{"compound": "Cu5Ag", "space_group": "Amm2", "method": "EAM (force field)", "Hill shear modulus [GPa]": 38.28, "isotropic Young's modulus in the Voigt–Reuss–Hill (VRH) scheme [GPa]": 104.9, "ν (Hill average)": 0.370, "longitudinal wave velocity of the polycrystalline aggregate [km/s]": 4.499, "transverse elastic wave velocity in the polycrystal [km/s]": 2.045, "Debye temperature derived from elastic moduli [K]": 292.9}